amorphous GaZnO_x (Ga/Zn = 5/1), Ga atom (bonded to 4 O; 3.06 Å from the defect) at an O vacancy holding two H (charge +2; as one H on metal and a hydroxyl; the missing O was bonded to 2 Ga and 1 Zn; nearest metals Ga at 1.8 Å, Ga at 2.1 Å, Zn at 2.5 Å, Ga at 2.9 Å and Ga at 3.1 Å) by HSE06 on r2SCAN geometries (remark: such values missed their lab check; a learned potential made the glass) -> ⁷¹Ga C_Q -8.8 MHz